First-principles data

rev-vdW-DF2 run on TiI₃ adsorbed on the Al-terminated Al₃Ti(110) surface finished: shortest Ti(adsorbate)–Ti(surface) bond length = 2.64 Å, smallest bond length between Ti of the adsorbate and Al of the surface = 2.88 Å, smallest bond length between I of the adsorbate and Al of the surface = 2.90 Å, longest Ti–I bond in the adsorbed species = 2.81 Å